Computed values

1. CH8BeF4LiNO [P21/c, no. 14]: r²SCAN+rVV10 mean Bader basin volume (Li) 2.9 Å³, mean Bader basin volume (Be) 1.3 Å³, mean Bader basin volume (C) 9.8 Å³, mean Bader basin volume (O) 20.3 Å³, mean Bader basin volume (N) 12.3 Å³, mean Bader basin volume (H) 3.9 Å³
2. GaS<sub>2</sub>V [P-6m2, No. 187]: r²SCAN mean Bader basin volume (Ga) 20.9 Å³, mean Bader basin volume (V) 8.8 Å³, mean Bader basin volume (S) 19.7 Å³
3. Sr2RhSn2 [C2/m]: r²SCAN mean Bader basin volume (Sr) 21.2 Å³, mean Bader basin volume (Rh) 28.2 Å³, mean Bader basin volume (Sn) 36.5 Å³
4. Co<sub>3</sub>Fe<sub>5</sub> [P2/m, No. 10]: r²SCAN mean Bader basin volume (Fe) 11.2 Å³, mean Bader basin volume (Co) 11.8 Å³
5. PdZn<sub>4</sub>Zr [P6/mmm, No. 191]: r²SCAN mean Bader basin volume (Zr) 14.8 Å³, mean Bader basin volume (Pd) 18.7 Å³, mean Bader basin volume (Zn) 14.7 Å³
6. Hf<sub>6</sub>IrSn [R-3, No. 148]: r²SCAN mean Bader basin volume (Hf) 18.2 Å³, mean Bader basin volume (Ir) 29.8 Å³, mean Bader basin volume (Sn) 28.0 Å³
7. Sr2PtAuN [P4/mmm]: r²SCAN mean Bader basin volume (Sr) 18.4 Å³, mean Bader basin volume (Pt) 26.6 Å³, mean Bader basin volume (Au) 35.2 Å³, mean Bader basin volume (N) 12.7 Å³
8. CS<sub>5</sub>Ta<sub>4</sub> [C2/m, No. 12]: r²SCAN mean Bader basin volume (Ta) 12.2 Å³, mean Bader basin volume (C) 11.5 Å³, mean Bader basin volume (S) 22.4 Å³